Simulation summary

Mo2VTiN4 [#187], +2.25% shear, axes [11-20] and [0001] by PBE -> electronic DOS in a window of about ±0.4 eV centered on the Fermi energy 0.367 states/eV per atom
Bi7Pt4Sb [#146], +5.4% shear, axes [1-100] and [11-20] by PW91 -> electronic DOS in a window of about ±0.4 eV centered on the Fermi energy 0.394 states/eV per atom
CuMgCaS3 [#174] by PBE (remark: doubtful) -> electronic DOS in a window of about ±0.4 eV centered on the Fermi energy 0.513 states/eV per atom
Mo2TiN3 [#164] by BLYP -> electronic DOS in a window of about ±0.4 eV centered on the Fermi energy 0.411 states/eV per atom
BiTl [#123] by vdW-DF -> electronic DOS in a window of about ±0.4 eV centered on the Fermi energy 0.592 states/eV per atom, highest phonon frequency at q = 0 for the cell used in the calculation 64.07 cm⁻¹
NaInO [#123] by PBE -> electronic DOS in a window of about ±0.4 eV centered on the Fermi energy 0.225 states/eV per atom
AlAuSb4O12 [#10], -0.8% equibiaxial strain in (010) by PBE (remark: doubtful) -> electronic DOS in a window of about ±0.4 eV centered on the Fermi energy 0.101 states/eV per atom
C36 TiCo2 [P63/mmc], +2% uniaxial strain along [0001], other dimensions held by PBEsol -> electronic DOS in a window of about ±0.4 eV centered on the Fermi energy 1.417 states/eV per atom, spin polarisation near the Fermi level -12.32 %, highest spin moment of any atom 0.485 μB, E(ε) − E(0) 5.573 meV/atom, uniaxial tensile stress (negative in compression) 7.339 GPa
ReMoW2S8 [#25] by optB86b-vdW -> electronic DOS in a window of about ±0.4 eV centered on the Fermi energy 0.232 states/eV per atom
As4SeS [#164] by LDA -> electronic DOS in a window of about ±0.4 eV centered on the Fermi energy 0.384 states/eV per atom
Cd5Pd5Sr2 [#187], +1.2% equibiaxial strain in (0001) by rSCAN -> electronic DOS in a window of about ±0.4 eV centered on the Fermi energy 0.390 states/eV per atom
Sb2GaN3 [P3m1] by r2SCAN (remark: doubtful) -> electronic DOS in a window of about ±0.4 eV centered on the Fermi energy 0.282 states/eV per atom
Ta3GeO8 [I-42m] by PBEsol (remark: doubtful) -> electronic DOS in a window of about ±0.4 eV centered on the Fermi energy 0.330 states/eV per atom
AgMo6S8 Chevrel phase, -0.75% uniaxial deformation along [1-100] by GFN1-xTB (tight binding) (remark: doubtful: the cells may differ in a second way, such as a distortion that only some of them made, so their differences needn't come from the stated change) -> electronic DOS in a window of about ±0.4 eV centered on the Fermi energy 0.681 states/eV per atom, E(ε) − E(0) -2.874 meV/atom, uniaxial tensile stress (negative in compression) 0.367 GPa
VTaO4 [#109], using the TaNbO4 cell parameters by PBEsol -> electronic DOS in a window of about ±0.4 eV centered on the Fermi energy 0.379 states/eV per atom, spin polarisation near the Fermi level 88.96 %, highest spin moment of any atom 1.726 μB
InAg3 [#8] by LDA -> electronic DOS in a window of about ±0.4 eV centered on the Fermi energy 0.288 states/eV per atom
MoSTe [#156] by PBE+rVV10L -> electronic DOS in a window of about ±0.4 eV centered on the Fermi energy 0.120 states/eV per atom
Hf5Zr5Pt6 [Amm2], +1% biaxial strain in the (001) plane by PBEsol -> electronic DOS in a window of about ±0.4 eV centered on the Fermi energy 0.971 states/eV per atom, E(ε) − E(0) 2.549 meV/atom, direction-averaged in-plane stress σip (positive for tension) 2.248 GPa
TaNbW2O8 [Pm], +1% uniaxial strain along [001] by PBEsol -> electronic DOS in a window of about ±0.4 eV centered on the Fermi energy 0.395 states/eV per atom, E(ε) − E(0) 0.597 meV/atom, uniaxial tensile stress (negative in compression) 1.758 GPa
Ni8As6BiSb [Fmm2], +1.5% uniaxial strain along [001] by LDA -> electronic DOS in a window of about ±0.4 eV centered on the Fermi energy 0.629 states/eV per atom
NbTiHfN3 [#164], -3% uniaxial deformation along [0001] by r2SCAN -> electronic DOS in a window of about ±0.4 eV centered on the Fermi energy 0.375 states/eV per atom, E(ε) − E(0) 9.268 meV/atom, uniaxial tensile stress (negative in compression) -10.06 GPa
TiHfN [#6] by r2SCAN -> electronic DOS in a window of about ±0.4 eV centered on the Fermi energy 0.438 states/eV per atom
filled skutterudite Ru4EuP12 by LDA (remark: doubtful) -> electronic DOS in a window of about ±0.4 eV centered on the Fermi energy 0.359 states/eV per atom, spin polarisation near the Fermi level 46.51 %
Co6TiGe3Si3 [#183] by PBE -> electronic DOS in a window of about ±0.4 eV centered on the Fermi energy 0.686 states/eV per atom, highest spin moment of any atom 0.006 μB